Simulation summary

ordered Ge0.125Si0.875 in R3m, No. 160, Al_Si (site 12 of 14), 1 in every 42 substituted; LDA (remark: doubtful: it includes the strain energy of another functional's geometry); substitution energy 0.78 eV
MgInBi in Pnma, No. 62, (0 0 1) slab, slab thickness = 12.8 Å; GGA-PBEsol; mean distance to the nearest neighbour 3.007 Å; distance between the film's outermost nuclei 11.41 Å; shortest distance between two atoms 2.861 Å
Zr2NiZn3 in P63/mmc, No. 194, Ta_Zr, 1 in every 12 substituted; r²SCAN; lattice constant a 5.105 Å; lattice constant c 8.245 Å; mean distance from the doped site to its 16 nearest neighbours 2.989 Å; change in volume per atom -0.909 %
In4P3Sb in Pmm2; HSE; calculated widest gap near the Fermi level 0.554 eV; calculated gap between filled and empty levels 0.554 eV
YSc2N3 in P-3m1, No. 164, Hf_Sc, 1 in every 8 substituted; TPSS; density of states within about 0.4 eV of the Fermi level 0.089 states/eV per atom
Mo2Pd3 in I4/mmm, No. 139; vdW-DF3-opt2; density of states within about 0.2 eV of the Fermi level 0.910 states/eV per atom
ZrTiSnS6, free-standing 2D crystal; HISS; calculated widest gap near the Fermi level 1.785 eV; calculated gap between filled and empty levels 1.785 eV
Cs2MnBr6 in Fm-3m, No. 225, (1 1 0) slab, slab thickness = 11.2 Å; HSE; electron affinity 5.82 eV
Ru3Pt2NiAl2 in P4/mmm, No. 123; GGA-PBEsol; volume 13.3 Å³/atom
LaCu6Si2 in P4/mmm, No. 123; rev-vdW-DF2; density of states within about 0.4 eV of the Fermi level 0.365 states/eV per atom
La3ZnCd2Ga9 in F222, No. 22; MACE-MPA-0 (machine-learned potential); formation energy -0.50 eV/atom
YHBrI in R3m, No. 160, free-standing 2D crystal, 2 ML; HSE06+D3 (remark: doubtful); ionization potential 6.88 eV
In3AsSb2 in Cmc21, No. 36, (0 1 0) slab, slab thickness = 9.3 Å; GGA-PBEsol; surface energy 0.36 J/m2
Ti5Pd in P4/mmm, No. 123; HSE; density of states within about 0.2 eV of the Fermi level 0.682 states/eV per atom
Ti5O in C2/c, No. 15, V_Ti^0 (site 1 of 3), 36-atom cell, Ti-rich growth conditions; SG4 (remark: doubtful: it includes the strain energy of another functional's geometry); formation energy 2.93 eV
CaCdPH in P63mc, (11-20) surface, 6.3 Å film; HISS (remark: doubtful: it includes the strain energy of another functional's geometry); surface energy 0.76 J/m2